First-principles data

When La2AgAuIn2Ga4 in No. 5 (under biaxial strain of -1.6% in the (001) plane) is calculated with PET-OMat-S (machine-learned potential), the strain energy is 4.613 meV atom⁻¹ and the average in-plane stress (tensile positive) is -2.038 GPa.